Computed values

Pb2SiGeO6 (Fm-3m, no. 225)
functional: CAM-B3LYP
mean atomic volume: 10.8 A^3/atom

Co2SnGe (P21/c, no. 14)
functional: PET-OMat-S (machine-learned potential)
mean atomic volume: 15.0 A^3/atom

Pb2Si5Ge3O18 (Pm)
functional: MACE-MPA-0 (machine-learned potential)
mean atomic volume: 13.0 A^3/atom

HfW2RuO8 (Cmm2)
functional: DFT-r2SCAN
mean atomic volume: 11.4 A^3/atom